DFT results

* aluminum fluoride, PKA on the F sublattice, α-AlF3, 2-fold coordinated by Al, 176-atom supercell at 0 K, recoil along [-0.58 -0.37 0.94 1], 82° from the nearest bond direction, impact parameter 0.9 Å to the F atom 2.8 Å ahead, single trajectory at 18.8 eV recoil energy: r²SCAN molecular dynamics kinetic energy of the struck atom (at 3.26 fs) 18.18 eV, kinetic energy of the struck atom (at 4.07 fs) 17.82 eV, kinetic energy of the struck atom (at 6.54 fs) 16.25 eV, kinetic energy of the struck atom (at 9.08 fs) 13.81 eV, kinetic energy of the struck atom (at 13.71 fs) 7.61 eV, kinetic energy of the struck atom (at 21.17 fs) 3.64 eV
* AlSb (F-43m), recoiling Sb atom, bonded to 4 Al, 144-atom cell at 0 K, kicked about 3° off [100], 52° from pointing at a bonded neighbour, on a line that passes 2.0 Å from the Al atom 4.7 Å ahead, one trajectory after a recoil of 13.1 eV: r²SCAN molecular dynamics kinetic energy of the struck atom (at 7.68 fs) 12.57 eV, kinetic energy of the struck atom (at 10.2 fs) 12.19 eV, kinetic energy of the struck atom (at 15.37 fs) 11.24 eV, kinetic energy of the struck atom (at 23.57 fs) 9.62 eV, kinetic energy of the struck atom (at 35.59 fs) 7.70 eV, kinetic energy of the struck atom (at 52.68 fs) 5.69 eV
* hafnium oxide, PKA on the Hf sublattice, baddeleyite-type P2_1/c (a < b < c, β = 99°), 7-fold coordinated by O, 192 atoms, T = 0 K, PKA direction [-0.66 0.46 -1], 10° from the direction toward a bonded neighbour, passing 0.4 Å from the O atom 2.2 Å ahead, one run at E_PKA = 61.6 eV: r²SCAN molecular dynamics kinetic energy of the struck atom (at 93.93 fs) 3.70 eV, kinetic energy of the struck atom (at 138.92 fs) 0.40 eV, kinetic energy of the struck atom (at 207.36 fs) 0.21 eV, kinetic energy of the struck atom (at 309.34 fs) 0.17 eV, kinetic energy of the struck atom (at 463.69 fs) 0.36 eV, kinetic energy of the struck atom (at 694.69 fs) 0.06 eV
* AlAs (F-43m), recoiling Al atom, bonded to 4 As, 144-atom cell at 0 K, kicked along [-1 -0.72 0.65], 11° from pointing at a bonded neighbour, on a line that passes 0.5 Å from the As atom 2.4 Å ahead, one trajectory after a recoil of 22.6 eV: r²SCAN molecular dynamics kinetic energy of the struck atom (at 37.59 fs) 1.64 eV, kinetic energy of the struck atom (at 54.05 fs) 2.63 eV, kinetic energy of the struck atom (at 81.35 fs) 2.11 eV, kinetic energy of the struck atom (at 123.89 fs) 0.81 eV, kinetic energy of the struck atom (at 182.15 fs) 0.06 eV, kinetic energy of the struck atom (at 272.01 fs) 1.00 eV
* IGZO, PKA on the O sublattice, layered Ga/Zn-ordered structure (b < a < c), 1 Ga + 3 In bonded neighbours, 182-atom box, T = 0 K, kick tilted about 3° from [100], 62° off the nearest bond direction, miss distance 0.9 Å to the In atom 3.9 Å ahead, single 14.3 eV run: r²SCAN molecular dynamics (remark: may be off, as a trajectory didn't conserve energy well) kinetic energy of the struck atom (at 313.16 fs) 0.07 eV
* molybdenum disulfide, PKA on the S sublattice, 2H, 3-fold Mo-coordinated PKA, 150 atoms, T = 0 K, r2SCAN+rVV10 lattice constants, PKA direction [0.7 0.3 -1 0.48] at 31° to a bond, impact parameter 0.8 Å on the S atom 4.4 Å ahead, one run, E_PKA = 51.4 eV: r²SCAN molecular dynamics kinetic energy of the struck atom (at 442.21 fs) 0.05 eV, kinetic energy of the struck atom (at 665.53 fs) 0.09 eV, kinetic energy of the struck atom (at 992.02 fs) 0.04 eV
* gallium nitride (P63mc), PKA on the Ga sublattice, wurtzite, PKA coordinated by 4 N, 192-atom box at 0 K, initial velocity along [0.78 0.11 -0.89 -1], 52° from the closest bond, line of flight 1.1 Å from the Ga atom 4.4 Å in front, single 29.7 eV event: r²SCAN molecular dynamics kinetic energy of the struck atom (at 58.24 fs) 0.95 eV, kinetic energy of the struck atom (at 86.42 fs) 0.35 eV, kinetic energy of the struck atom (at 131.15 fs) 0.21 eV, kinetic energy of the struck atom (at 193.09 fs) 0.15 eV, kinetic energy of the struck atom (at 288.91 fs) 0.10 eV, kinetic energy of the struck atom (at 436.28 fs) 0.07 eV